Calculated properties

crystal & case & method & result \\
\hline
the intermediate in the aqueous cleavage of the Si-O bond of SiH2(OSiH3)-OSiH3 (a cluster model of hydrogen silsesquioxane) by HF & 3 further explicit waters, etchant at 1 mol/L, associative path; at this point: adduct & B3LYP-D4/C-PCM & Si-O bond distance (bond to the leaving group) 1.860 angstrom; interatomic distance between Si and F in the new bond 1.745 angstrom; ∠(new ligand–central atom–leaving group) 178 degrees \\
TS2 (aqueous Si–O cleavage by H$_2$F$_3$⁻, Si(OSiH$_3$)F$_2$-OSiH$_3$ cluster model of SiO$_2$) & 3 further explicit waters, etchant at 1 mol/L, associative path; at this point: Si-F forms and 2 H transfers & B3LYP-D4/C-PCM & Si-O bond distance (bond to the leaving group) 1.730 angstrom; magnitude of the imaginary frequency ν‡ 120 1/cm; bond-forming Si–F distance 2.294 angstrom; entering group–reaction centre–leaving group angle 82 degrees \\
the transition state of the gas-phase ligand exchange Ir(acac)(CO)2 + SiH2Cl2 → IrCl(CO)2 + SiH2ClOC(CH3)(CHC(CH3)(O)) & singlet path, step 1 of 2; acac: acetylacetonate & ωB97X-D3(BJ) & distance between the Si and O atoms that become bonded in the reaction 1.95 angstrom; Si-O Mayer bond order (bond formed by the reaction) 0.48 \\
first transition state of Si-O bond breaking in the wet etching of SiO$_2$ by aqueous OH⁻ (cluster model Si(OH)F$_2$-OSi(OH)$_3$) & 3 further explicit waters, etchant at 1 mol/L, associative path; at this point: Si-O forms and H transfer & B3LYP-D4/C-PCM & Si-O bond distance (bond to the leaving group) 1.623 angstrom; magnitude of the imaginary frequency ν‡ 147 1/cm; bond-forming Si–O distance 2.196 angstrom; entering group–reaction centre–leaving group angle 86 degrees \\
second transition state in the aqueous cleavage of the Si-O bond of Si(OH)3-OHf(OH)3 (a cluster model of a silicate of Hf) by OH⁻ & 3 further explicit waters, etchant at 1 mol/L, associative path; at this point: H transfer & B3LYP-D4/C-PCM & Si-O bond distance (bond to the leaving group) 1.726 angstrom; magnitude of the imaginary frequency ν‡ 433 1/cm \\
second transition state in the aqueous cleavage of the Si-O bond of Si(OH)-O at a corner of the prism Si6O9, on the edge between its two triangles, whose other corners bear H (a cluster model of SiO2) by acid hydrolysis with H3O⁺ & 3 further explicit waters, etchant at 1 mol/L, associative path; at this point: H transfer & B3LYP-D4/C-PCM & Si-O bond distance (bond to the leaving group) 1.851 angstrom; magnitude of the imaginary frequency ν‡ 466 1/cm \\
second transition state in the aqueous cleavage of the Si-O bond of Si(OH)3-OSi(OH)3 (a cluster model of SiO2) by water (helped by F⁻) & 3 further explicit waters, etchant at 1 mol/L, associative path; at this point: Si-O breaks and H transfer & B3LYP-D4/C-PCM & Si-O bond distance (bond to the leaving group) 1.923 angstrom; magnitude of the imaginary frequency ν‡ 186 1/cm \\
second transition state in the aqueous cleavage of the Si-O bond of Si(OH)3-OCH3 (a cluster model of deposited SiO2) by F⁻ & 3 further explicit waters, etchant at 1 mol/L, associative path; at this point: Si-O breaks and 2 H transfers & B3LYP-D4/C-PCM & Si-O bond distance (bond to the leaving group) 2.138 angstrom; magnitude of the imaginary frequency ν‡ 149 1/cm \\
second transition state in the aqueous cleavage of the Si-O bond of Si(OH)3-OGa(OH)2(H2O) (a cluster model of a silicate of Ga) by water (helped by H3PO4) & 3 further explicit waters, etchant at 1 mol/L, associative path; at this point: 2 H transfers & B3LYP-D4/C-PCM & Si-O bond distance (bond to the leaving group) 1.681 angstrom; magnitude of the imaginary frequency ν‡ 655 1/cm \\
Si(OCH$_2$CH$_3$)$_3$–OCH$_2$CH$_3$ molecule in water & reactant state, dash marks the bond to be attacked & B3LYP-D4/C-PCM & Si-O bond distance (bond to the leaving group) 1.631 angstrom \\
second intermediate in the aqueous cleavage of the Si-O bond of Si(OH)2F-OH by H3PO4 & 3 further explicit waters, etchant at 1 mol/L, associative path; at this point: adduct & B3LYP-D4/C-PCM & Si-O bond distance (bond to the leaving group) 1.913 angstrom \\
first transition state of Si-O bond breaking in the wet etching of SiO$_2$ by aqueous OH⁻ (cluster model Si(OH)$_3$-OSi(OH)$_3$) & 6 further explicit waters, etchant at 1 mol/L, associative path; at this point: Si-O forms & B3LYP-D4/C-PCM & Si-O bond distance (bond to the leaving group) 1.622 angstrom; magnitude of the imaginary frequency ν‡ 141 1/cm; bond-forming Si–O distance 2.227 angstrom; entering group–reaction centre–leaving group angle 86 degrees \\
first saddle point on the reaction path for Si–O bond breaking by water with H$_2$SO$_4$ assistance in the water-solvated SiO$_2$ model cluster Si(OSiH$_3$)F$_2$-OSiH$_3$ & 3 further explicit waters, etchant at 1 mol/L, its parts already together, associative path; at this point: Si-O forms & B3LYP-D4/C-PCM & Si-O bond distance (bond to the leaving group) 1.611 angstrom; magnitude of the imaginary frequency ν‡ 144 1/cm; bond-forming Si–O distance 2.272 angstrom; entering group–reaction centre–leaving group angle 81 degrees \\
second intermediate in the aqueous cleavage of the Si-O bond of SiF3-OPO(OH)2 (a cluster model of phosphosilicate glass) by water (helped by H3PO4) & 3 further explicit waters, etchant at 1 mol/L, associative path; at this point: adduct & B3LYP-D4/C-PCM & Si-O bond distance (bond to the leaving group) 1.682 angstrom \\
the first transition state in the aqueous cleavage of the Si-O bond of Si(OH)3-OB(OH)2 (a cluster model of borosilicate glass) by HF & 3 further explicit waters, etchant at 1 mol/L, associative path; at this point: Si-F forms & B3LYP-D4/C-PCM & Si-O bond distance (bond to the leaving group) 1.635 angstrom; magnitude of the imaginary frequency ν‡ 199 1/cm; bond-forming Si–F distance 2.295 angstrom; entering group–reaction centre–leaving group angle 86 degrees \\
second transition state for Si–O bond cleavage by aqueous F⁻ in the SiO$_2$ cluster model Si(OSiH$_3$)$_2$(OH)-OH & 3 further explicit waters, etchant at 1 mol/L, associative path; at this point: Si-O breaks and 2 H transfers & B3LYP-D4/C-PCM & Si-O bond distance (bond to the leaving group) 2.254 angstrom; magnitude of the imaginary frequency ν‡ 146 1/cm \\